r²SCAN+U run on ScGa(PO4)2 (#26) finished: bulk elastic modulus = 54 GPa
r2SCAN run on Ba5Zn6 (Cmmm) finished: bulk elastic modulus = 22 GPa
r2SCAN run on RbNi5As3 (#63) finished: bulk elastic modulus = 112 GPa
r2SCAN run on Pt5PbSi (#123) finished: bulk elastic modulus = 200 GPa
r²SCAN+U run on YMnW2O8 (#3) finished: bulk elastic modulus = 146 GPa
r2SCAN run on Sc6Zr2O (#164) finished: bulk elastic modulus = 76 GPa
r2SCAN run on Li4Pr3Ge4 (Immm) finished: bulk elastic modulus = 60 GPa
r²SCAN+rVV10 run on LaY2Te4 (#63) finished: bulk elastic modulus = 52 GPa
r2SCAN run on Nb2W3Mo4 (#164) finished: bulk elastic modulus = 267 GPa
r2SCAN run on BaGaGe (#194) finished: bulk elastic modulus = 46 GPa
PBEsol run on orthorhombic Mo2NiB2 finished: bulk elastic modulus = 320 GPa
r2SCAN run on NaYP2O7 (#4) finished: bulk elastic modulus = 36 GPa
r²SCAN+rVV10 run on Hf5ZrN4 (#12) finished: bulk elastic modulus = 216 GPa
r²SCAN+U run on Ca3BeCo16O32 (#1) finished: bulk elastic modulus = 107 GPa
r²SCAN+rVV10 run on Pr11Ni4In9 (#65) finished: bulk elastic modulus = 63 GPa
r2SCAN run on Lu7Y8CoO16(O2)8 (#8) finished: bulk elastic modulus = 164 GPa
r2SCAN run on Nd5Ga3 (I4/mcm) finished: bulk elastic modulus = 48 GPa
r2SCAN run on Li4ZnSi (#191) finished: bulk elastic modulus = 41 GPa
r²SCAN+U run on Ca16Cr15MoO48 (P-1) finished: bulk elastic modulus = 191 GPa
r2SCAN run on ZrCuGeAs (#129) finished: bulk elastic modulus = 126 GPa
r²SCAN+D4 run on Er2AsCl2 (#164) finished: bulk elastic modulus = 32 GPa
r2SCAN run on MgV36Rh17C18 (P-6m2) finished: bulk elastic modulus = 250 GPa
r2SCAN run on LaRh2Ge2 (#139) finished: bulk elastic modulus = 125 GPa
r2SCAN run on Zr5CN4 (#166) finished: bulk elastic modulus = 255 GPa